| Compound | Symmetry | System | Method | Remark | Defect formation enthalpy ΔHf [eV] |
|---|---|---|---|---|---|
| MgCdIn4O8 | R3m, No. 160 | neutral indium monovacancy (4-fold site), 28-atom cell, from the pure elements | vdW-DF2 | doubtful: it includes the strain energy of another functional's geometry | 7.18 |
| ScPt2Zn3 | P6/mmm | neutral Zn vacancy, 36-atom cell, from the pure elements | DFT-r2SCAN | - | 1.05 |